First-principles data

Calculations on an O atom (bonded to 1 In, 1 Ga and 1 Zn at 1.82 to 2.15 Å) in amorphous InGaZnO4 of low density (5.53 g/cm³) (defect-free, quenched sample 4) with r2SCAN with semicore states (remark: such values missed their lab check; a learned potential made the glass) yield a ¹⁷O quadrupolar coupling constant C_Q of 5.86 MHz.